Computed values

SiO₂(101) (α-cristobalite, 4.9 Si-H/nm²), reaction Si-H* + MoOCl4 → Si-(MoOCl4·H)*, 1.63 nm² cell, gas at 10 Pa / transition-state theory on HSE06-D3(BJ)//r2SCAN+rVV10 (remark: r2SCAN+rVV10 missed its lab check on sticking probabilities; the product can fall back, so it assumes a further step that takes 1 s; with estimated vibrations) / log10 of the net rate per site in s⁻¹, ignoring competing reactions (150 °C) -10.5 / log10 of the net rate per site in s⁻¹, ignoring competing reactions (250 °C) -8.6 / log10 of the net rate per site in s⁻¹, ignoring competing reactions (350 °C) -7.7 / log10 of the net rate per site in s⁻¹, ignoring competing reactions (450 °C) -8.3
Pt (110) / r2SCAN+rVV10 (remark: the slab's magnetism may be an artefact) / work function 5.3 eV
hydroxylated monoclinic ZrO2(-111), with 4.5 bridging OH per nm², reaction O-H* + Hf(NEtMe)4 → O-Hf(NEtMe)3* + HNEtMe (Hf(NEtMe)4 = tetrakis(ethylmethylamido)hafnium), 1.33 nm² cell / ωB97M-V//r2SCAN+rVV10 (remark: r2SCAN+rVV10 missed its lab check on barriers) / transition-state energy (relative to the separated reactants) -2.29 eV
the reaction SiCl2OH* → SiClOH* + Cl* on Mo/Si-terminated tetragonal MoSi2(110) / RPBE//rev-vdW-DF2 (remark: the saddle is mainly another motion than the bond's breaking; the top lies below the separated reactants or products) / activation barrier from the adsorbed reactant -0.04 eV
am-InGaZnO₄, 11 O atoms (those within 4 Å of the defect) at an O vacancy (charge +2; the missing O was bonded to 1 In and 3 Zn; nearest metals Zn at 2.2 Å, In at 2.2 Å, Zn at 2.4 Å, Zn at 2.5 Å and Zn at 3.3 Å) / r2SCAN (remark: not checked against measurements; a learned potential made the glass; without the cell's charged background, about 0.2 eV higher per unit of positive charge) / mean initial-state O 1s binding-energy shift (relative to the same atoms without the defect) 0.40 eV
clean (111) surface of copper, reaction MoO2Cl2 → MoO2Cl* + Cl* at a full inhibitor layer of butylphosphonic acid (bound by BuPO3H2 → PC4H10O3* + ½ H2; 5.4 per nm²), 1.48 nm² cell / rev-vdW-DF2//r2SCAN+rVV10 (remark: not checked against measurements; from a constrained structure, not a true saddle; includes a rearrangement of the surface; the inhibitors move aside, over an unknown barrier; the top may be a constrained point on the way into the layer) / transition-state energy (relative to the separated reactants) 2.06 eV / shift of the transition-state energy by the inhibitor (inhibited less uninhibited surface, each at its best site) 2.82 eV
charge-compensated Gd/Ti co-doped polar orthorhombic HfO₂ (Pca2_1) with Gd on 6.25% and Ti on 3.12% of cation sites and vacancies on 1.56% of O sites, stress-free, one quasi-random Hf29Gd2TiO63 cell, uniform polarization reversal with the polar and spacer layers swapping roles / PBEsol (remark: not checked against measurements; another path to the same state is lower) / switching barrier 83.3 meV per formula unit
Si(100)-(2×1), with one F on each dimer atom, etch step F2(g) → F (on a further Si) + F (on the site's neighbour Si and the site's own Sn), with the surface's Si-Sn (the named bond) parted (the first reaction of F2 near the Sn-Si back bond of (*Si)2SnF2; once the site has reacted with 1 F2; Sn in place of the reacting Si atom), 1.18 nm² cell / r2SCAN+rVV10 (remark: not checked against measurements) / adsorption energy before reaction (negative if bound) -0.20 eV / reaction energy (from the separated reactants to the product) -5.85 eV
gas-phase reaction Rh(acac)(chd) + H2 → RhH(chd) + Hacac, acac: acetylacetonato, chd: 1,3-cyclohexadiene / ωB97M-V//PBE0-D3(BJ) (remark: not checked against measurements) / reaction enthalpy at 298 K 167.7 kJ/mol / Gibbs energy of reaction at 298 K and 1 bar 142 kJ/mol / Gibbs energy of reaction at 500 K and 1 bar 123 kJ/mol / Gibbs energy of reaction at 700 K and 1 bar 105 kJ/mol
tetragonal MgPt₅P (P4/mmm, tetragonal), r2SCAN structure / r2SCAN+SOC / product ρλ of resistivity and mean free path (constant mean free path, along a) 15.8 ×10⁻¹⁶ Ω m² / product ρλ of resistivity and mean free path (constant mean free path, along c) 17.9 ×10⁻¹⁶ Ω m² / product ρλ of resistivity and mean free path (constant mean free path, from the conductivity's mean over directions) 16.5 ×10⁻¹⁶ Ω m²
Fd-3m Si with [Tl_Si] = 1.5×10²¹ cm⁻³ (3.12% of lattice sites), periodic array of neutral dopants, at the undoped r2SCAN lattice, no spin-orbit coupling / HSE06 on r2SCAN geometries (remark: this method missed its lab check; the mass is rough, as the band is strongly mixed) / optical effective mass of the holes 0.390 m_e / unscreened plasma energy 2.34 eV
interstitial O atom beneath the Al₃Ti(110) surface with Al termination, 1.4 O atoms/nm², most stable site up to 2.15 Å deep / rev-vdW-DF2 / height of O above the clean surface's top atoms -2.76 Å / distance from O to the nearest Al 1.89 Å / distance from O to the nearest Ti 2.00 Å / Bader charge of O -1.66 e